the reaction SiFI* → SiI* + F* on Si-terminated HfSi(210) (axes b < c < a) by RPBE//rev-vdW-DF2 -> forward activation barrier from the adsorbed reactant 0.45 eV
the reaction SiH2I2* → SiHI2* + H* on Si-terminated tetragonal MoSi2(112) precovered with 9.7 CO per nm², 1.24 nm² cell by rev-vdW-DF2 (remark: this method missed its lab check on clean surfaces' barriers; the surface itself rearranges; the layer rearranges into a lower form than its reference; an adsorbed state may be short-lived; the layer has a lower arrangement that the search missed; counts from the reactant's rearranged layer; the top may be too high, as its layer is in a higher form than the reactant's; may include a further rebuilding of the surface) -> forward activation barrier from the adsorbed reactant 3.76 eV
the reaction HCHO* → HCO* + H* on Mo(110) precovered with 2.3 (Cp) per nm², 1.75 nm² cell by optB88-vdW//rev-vdW-DF2 (remark: the same calculation in rev-vdW-DF2 missed its lab check on clean surfaces' barriers) -> forward activation barrier from the adsorbed reactant 0.39 eV, reverse E_a relative to isolated adsorbed products 0.75 eV
dissociation of adsorbed RuCl2(CO)3 into adsorbed RuCl(CO)3 and Cl on O-precovered Ru(0001) (7.9 O atoms per nm²), 1.02 nm² cell by rev-vdW-DF2 (remark: this method missed its lab check on clean surfaces' barriers; the barrier may be too high, as the path starts above the reactants' lowest state) -> forward activation barrier from the adsorbed reactant 0.74 eV, energy of the activated complex relative to the reactant in the gas phase -2.12 eV, E_TS(covered) − E_TS(clean), both relative to the gas phase 2.68 eV
the reaction SiH3CH3* → SiH2CH3* + H* on Si/Ti-terminated Ti5Si3(0001) by optB88-vdW//rev-vdW-DF2 (remark: the same calculation in rev-vdW-DF2 missed its lab check; the program warned about an electronic state; it probably has a faster way to split) -> forward activation barrier from the adsorbed reactant 0.43 eV, energy of the activated complex relative to the reactant in the gas phase -1.94 eV
reaction CoCp(CO)2* → Co(CO)2* + (Cp)* on Si-terminated CoSi2(111) precovered with 3.4 (Cp) per nm², 1.49 nm² cell by r2SCAN+rVV10//rev-vdW-DF2 (remark: the same calculation in rev-vdW-DF2 missed its lab check on clean surfaces' barriers; the barrier may be far too high, as the path may not begin at the reactant's lowest pose; the layer rearranges into a higher form than its reference, and a lower one may exist; the search may have missed a lower arrangement of the layer; DFT didn't follow the whole path) -> forward activation barrier from the adsorbed reactant 2.12 eV, energy of the activated complex relative to the reactant in the gas phase 1.35 eV
the reaction SiClOCH(CH3)2* → CH3CH(CH3)O* + SiCl* on Si/Ti-terminated C54-TiSi2(131) (axes a < b < c) by optB88-vdW//rev-vdW-DF2 (remark: the same calculation in rev-vdW-DF2 missed its lab check) -> forward activation barrier from the adsorbed reactant 0.41 eV
reaction Ni(EtCp)2* → Ni(EtCp)* + (EtCp)* on Al/Ni-terminated NiAl(110) precovered with 21.9 Ni per nm², 1.64 nm² cell by rev-vdW-DF2 (remark: this method missed its lab check on clean surfaces' barriers; the program warned about an electronic state; the path may rise further; only an estimate, as no saddle converged) -> forward activation barrier from the adsorbed reactant 1.06 eV, energy of the activated complex relative to the reactant in the gas phase -1.35 eV
the reaction Ir(hfac)(CO)2* → Ir(CO)2* + hfac* on Ir(111) precovered with 5.6 NH per nm², 1.61 nm² cell, hfac: hexafluoroacetylacetonate by r2SCAN+rVV10//rev-vdW-DF2 (remark: the same calculation in rev-vdW-DF2 missed its lab check on clean surfaces' barriers; the layer rearranges into a lower form than its reference; the layer has a lower arrangement that the search missed; the barrier may be too high, as the path starts above the reactants' lowest state; counts from the reactant's rearranged layer; the top may be too high, as its layer is in a higher form than the reactant's; the search may have missed a lower arrangement of the layer) -> forward activation barrier from the adsorbed reactant 1.44 eV
reaction Ni(tmeda)Cl2* → Ni(tmeda)Cl* + Cl* on Ni/Si-terminated NiSi(111) precovered with 5.2 Cl per nm², 1.54 nm² cell, tmeda: tetramethylethylenediamine by rev-vdW-DF2 (remark: this method missed its lab check on clean surfaces' barriers; the layer rearranges into a higher form than its reference, and a lower one may exist; the search may have missed a lower arrangement of the layer) -> forward activation barrier from the adsorbed reactant 0.05 eV
Al(CH3)* → Al* + CH3* on Rh(100) by optB88-vdW//rev-vdW-DF2 (remark: the same calculation in rev-vdW-DF2 missed its lab check) -> forward activation barrier from the adsorbed reactant 0.65 eV
the reaction CH2CH* → C2H2* + H* on Al-terminated D023-ZrAl3(110) by optB88-vdW//rev-vdW-DF2 (remark: the same calculation in rev-vdW-DF2 missed its lab check) -> forward activation barrier from the adsorbed reactant 0.89 eV
reaction H2* → 2 H* on Al/Cu-terminated η2-CuAl(001) (axes b < c < a) by RPBE//rev-vdW-DF2 -> forward activation barrier from the adsorbed reactant 0.63 eV, energy of the activated complex relative to the reactant in the gas phase 0.64 eV
TaF5* → TaF4* + F* on the Si-terminated TaSi2(10-12) surface with 6.5 CH3/nm² preadsorbed, 1.53 nm² cell by r2SCAN+rVV10//rev-vdW-DF2 (remark: the same calculation in rev-vdW-DF2 missed its lab check on clean surfaces' barriers; the surface itself rearranges; the layer rearranges into a higher form than its reference, and a lower one may exist; getting through the layer probably has a higher barrier) -> forward activation barrier from the adsorbed reactant 0.59 eV, energy of the activated complex relative to the reactant in the gas phase -0.07 eV
breakdown of AlH(CH3) already adsorbed on Al/Ru-terminated RuAl(110) into AlH* and CH3* by rev-vdW-DF2 (remark: this method missed its lab check) -> forward activation barrier from the adsorbed reactant 1.49 eV
Hf(NH2)Cl2(a) → Hf(NH)Cl2(a) + H(a) on HfN(100)-Hf/N by r2SCAN+rVV10//rev-vdW-DF2 (remark: the same calculation in rev-vdW-DF2 missed its lab check; the barrier may be too low, as DFT didn't follow the whole path) -> forward activation barrier from the adsorbed reactant 0.69 eV
the reaction AlHI2* → AlHI* + I* on Al/Cu-terminated θ-CuAl2(101) by optB88-vdW//rev-vdW-DF2 (remark: the same calculation in rev-vdW-DF2 missed its lab check) -> forward activation barrier from the adsorbed reactant 0.00 eV, energy of the activated complex relative to the reactant in the gas phase -1.75 eV
the reaction TaF5* → TaF4* + F* on Al-terminated Al3Ta(110) precovered with 17.2 Al per nm², 1.4 nm² cell by rev-vdW-DF2 (remark: this method missed its lab check on clean surfaces' barriers) -> forward activation barrier from the adsorbed reactant 0.27 eV, energy of the activated complex relative to the reactant in the gas phase -0.60 eV, E_TS(covered) − E_TS(clean), both relative to the gas phase 1.50 eV
H2* → 2 H* on aluminum/rhodium-terminated RhAl(110) precovered with 13.8 hydrogen atoms per square nanometre, 1.01 nm² cell by rev-vdW-DF2 (remark: this method missed its lab check on clean surfaces' barriers; getting through the layer probably has a higher barrier) -> forward activation barrier from the adsorbed reactant 0.15 eV, reverse E_a relative to isolated adsorbed products 0.20 eV, energy of the activated complex relative to the reactant in the gas phase 0.09 eV
reaction SiCH3* → CH3* + Si* on Si-terminated NiSi2(111) precovered with 5.2 CH3 per nm², 1.15 nm² cell by RPBE//rev-vdW-DF2 -> forward activation barrier from the adsorbed reactant 1.15 eV, reverse E_a relative to isolated adsorbed products 1.14 eV, E_TS(covered) − E_TS(clean), both relative to the gas phase 0.44 eV
CH3* ⟶ CH2* + H* on a 15.8 nm⁻² Si-precovered, Si-terminated PtSi(011) surface (b < a < c), 1.58 nm² cell by RPBE//rev-vdW-DF2 (remark: the surface itself rearranges; the layer rearranges into a lower form than its reference; the barrier may be too high, as the path starts above the reactants' lowest state; the search may have missed a lower arrangement of the layer) -> forward activation barrier from the adsorbed reactant 2.35 eV
WCl6* dissociation into WCl5* and Cl* on the Si-terminated (112) surface of tetragonal WSi2 with 4.8 preadsorbed I atoms per nm², 1.24 nm² cell by RPBE//rev-vdW-DF2 (remark: the layer rearranges into a higher form than its reference, and a lower one may exist; the saddle has no imaginary mode on a rigid slab; the reactant is unbound in this method, so this means little) -> forward activation barrier from the adsorbed reactant 0.66 eV
CH3CC_ads → CH2CC_ads + H_ads on silicon-terminated Mo5Si3(110) by optB88-vdW//rev-vdW-DF2 (remark: the same calculation in rev-vdW-DF2 missed its lab check; the barrier may be too low, as DFT didn't follow the whole path) -> forward activation barrier from the adsorbed reactant 1.47 eV
MoO2Cl2(a) → MoO2Cl(a) + Cl(a) on Si-terminated Mo3Si(110) predosed to a coverage of 14.8 H atoms/nm², 1.35 nm² cell by rev-vdW-DF2 (remark: this method missed its lab check on clean surfaces' barriers; the layer rearranges into a higher form than its reference, and a lower one may exist; an adsorbed state may be short-lived) -> forward activation barrier from the adsorbed reactant 0.51 eV
reaction Sc(CH3C(O)CHC(CH2)O)* → Sc* + CH3C(O)CHC(CH2)O* on Sc/Si-terminated ScSi(010) (axes c < a < b) by r2SCAN+rVV10//rev-vdW-DF2 (remark: the same calculation in rev-vdW-DF2 missed its lab check; the saddle has no imaginary mode on a rigid slab) -> forward activation barrier from the adsorbed reactant 1.96 eV